Within r2SCAN meta-GGA, CsPbTlBr<sub>6</sub> (P312, no. 149) is found to have an a of 7.583 Å, a length of lattice vector c of 7.919 Å, a ρ of 4.312 g/cm3, a mean nearest-neighbour distance of 2.905 Å and a min. internuclear distance of 2.780 Å.
Within GGA-PBEsol, Zr4Ta3Nb4VN4 (I4mm) is found to have a DOS within ~0.4 eV of E<sub>F</sub> of 0.716 states/eV per atom and a ZrTaNbN–ZrNbVN mixing energy (P4mm endmembers as reference) of 15.01 meV/atom.
Within DFT-LDA, a neutral Y-on-Sc antisite in YScB4 (P6/mmm) (24-atom cell) is found to have a DOS within ~0.4 eV of E<sub>F</sub> of 0.327 states/eV per atom.
Within vdW-DF-cx, P on the O site (P<sub>O</sub>) in AsOF (P2<sub>1</sub>/c, no. 14) (dopant: P, 25%) is found to have a computed gap between the highest occupied and lowest unoccupied levels of 0.000 eV.
the CoFe (110) surface (Pm-3m, no. 221) (7.9 Å slab) was studied in TM, where its net magnetic moment μ equals 2.26 Bohr magnetons per atom.
Within rVV10, a neutral Te vacancy (V<sub>Te</sub>) in Pt<sub>2</sub>Se<sub>3</sub>Te (P2/m, no. 10) (24-atom supercell) is found to have a DOS within ~0.4 eV of E<sub>F</sub> of 0.372 states/eV per atom.
Within r2SCAN+D3(BJ), Li on the Si site (Li<sub>Si</sub>) in CuSiO<sub>3</sub> (Pmma, no. 51) (dopant: Li, 25%) (remark: not the ground state; doubtful: the moment doesn't fit the electron count, so bands are partly filled on this k-mesh) is found to have a net spin magnetisation per cell of 3.914 μB and a maximum spin magnetic moment on a single atom of 0.546 μB.
V<sub>5</sub>CrPd<sub>2</sub> (P-4m2, no. 115) was studied in GGA-PBEsol, where its V<sub>3</sub>Pd–Cr<sub>3</sub>Pd mixing energy (Pm-3n endmembers as reference) equals -2.617 meV/atom, its Hill-averaged Poisson ratio equals 0.313, its longitudinal wave speed c<sub>L</sub> in a polycrystal equals 6.241 km/s, its isotropic aggregate V<sub>S</sub> equals 3.256 km/s and its elastic-constant Debye temperature T<sub>D</sub> equals 458.5 K.
Within r2SCAN+rVV10, the Zr<sub>2</sub>Ni<sub>3</sub>CuGa<sub>2</sub> (11-20) surface (P3m1, no. 156) (8.2 Å slab) is found to have a DOS within ~0.2 eV of E<sub>F</sub> of 0.653 states/eV per atom.
Within DFT-LDA, HfWS<sub>4</sub> (P2<sub>1</sub>, no. 4) (remark: doubtful: it includes the strain energy of another functional's geometry) is found to have an E<sub>form</sub> of -1.00 eV atom⁻¹.
Within HSE06 hybrid DFT, PtSn2V2Se10 (Cm) is found to have a computed energy gap of 0.00 eV.
the LiBi<sub>3</sub>O<sub>4</sub>At<sub>2</sub> (110) surface (Amm2, no. 38) (7.9 Å slab) was studied in HSE06 hybrid DFT, where its computed minimum direct band gap equals 1.801 eV.
FeCoPd<sub>2</sub> (I4/mmm, no. 139) was studied in PBEsol+DMFT, where its largest lasting magnetic moment of any d shell in the paramagnetic regime equals 2.792 μB and its largest unscreened (instantaneous) d-shell local moment equals 2.936 μB.
Within r2SCAN meta-GGA, a neutral S vacancy (V<sub>S</sub>) (site 1 of 3) in Cd<sub>3</sub>Hg<sub>3</sub>S<sub>5</sub>Te (Cm, no. 8) (36-site supercell, all Δμ = 0 relative to the elemental phases) (remark: doubtful: it includes the strain energy of another functional's geometry) is found to have a ΔE<sub>f</sub> of 1.49 eV.
Ca<sub>2</sub>CuAgCoO<sub>2</sub>S<sub>2</sub> (I-4m2, no. 119) was studied in BEEF-vdW (remark: doubtful: it includes the strain energy of another functional's geometry), where its Ca<sub>2</sub>Cu<sub>2</sub>CoO<sub>2</sub>S<sub>2</sub>–Ca<sub>2</sub>Ag<sub>2</sub>CoO<sub>2</sub>S<sub>2</sub> mixing energy (I4/mmm endmembers as reference) equals 27.34 meV/atom.
Within HISS, the NpO<sub>2</sub> (110) surface (Fm-3m, no. 225) (5.6 Å slab) (remark: doubtful: it includes the strain energy of another functional's geometry) is found to have a γ<sub>surf</sub> of 1.50 J/m2.
Al on the Ga site (Al<sub>Ga</sub>) (4-fold site) in Sc<sub>3</sub>RuCoGa<sub>4</sub> (P3, no. 143) (site fraction 1/12) was studied in r2SCAN meta-GGA, where its DOS within ~0.4 eV of E<sub>F</sub> equals 0.517 states/eV per atom.
Within MS0, the IrRh (110) surface (Pmmn, no. 59) (11.0 Å slab) is found to have a DOS within ~0.2 eV of E<sub>F</sub> of 1.187 states/eV per atom.
Within HSE06 hybrid DFT, the LuTeH (11-20) surface (P-6m2, no. 187) (3.9 Å slab) is found to have a CBM depth below vacuum of 4.65 eV.
The (100) surface of La4BBrCl4 (C2/m) (8.6 Å film) was studied in PBEsol+D3(BJ) (remark: doubtful: it includes the strain energy of another functional's geometry), where its γ<sub>surf</sub> equals 0.28 J/m2.
Within PET-OMAD-S+D3(BJ) (machine-learned potential), RbCdInCl6 (P312) is found to have a K<sub>0</sub> of 18 GPa.
A neutral Y vacancy (V<sub>Y</sub>) (next to 12 Ni, 1 Pt and 3 Y) in Y<sub>3</sub>PtNi<sub>8</sub> (Cm, no. 8) (36-site supercell, all Δμ = 0 relative to the elemental phases) was studied in MS1 (remark: doubtful: it includes the strain energy of another functional's geometry), where its ΔE<sub>f</sub> equals 2.81 eV.
A neutral Rh vacancy (V<sub>Rh</sub>) (4-fold site) in AgRh<sub>5</sub>Se<sub>8</sub> (I-4m2, no. 119) (28-atom supercell) was studied in r2SCAN meta-GGA, where its avg. 1NN radial relaxation around the defect (+ outward, − inward) equals 0.056 Å and its maximum host-atom displacement equals 0.063 Å.
Within r2SCAN+D3(BJ)-ATM, a neutral W vacancy (V<sub>W</sub>) in Ti<sub>3</sub>WAl<sub>2</sub> (P4/mmm, no. 123) (24-atom supercell) is found to have a DOS within ~0.4 eV of E<sub>F</sub> of 0.750 states/eV per atom.